1. EtOH adsorbed on hydroxylated bixbyite Y2O3(111), with 3.1 bridging OH per nm², coverage 0.52 per nm², intact: r²SCAN+rVV10 (remark: at best metastable, as a reacted form is lower in r2SCAN+rVV10; a bond of the surface opens) shortest bond from adsorbate O to surface Y 2.40 Å, shortest hydrogen bond (O-H···O, from the adsorbate's H to the acceptor) 1.53 Å, largest change in O-H bond length on adsorption 0.064 Å